Computed values

Q: What does GGA-PBEsol give for La2YAlO6 (No. 148)?
A: The direction-averaged hole mass m_h (harmonic mean) is 1.396 m_0, the shear modulus (VRH average) is 51.52 GPa, the Hill-averaged Young's modulus is 139.1 GPa, the single-crystal elastic constant C11 is 270.4 GPa and the single-crystal elastic constant C12 is 119.3 GPa.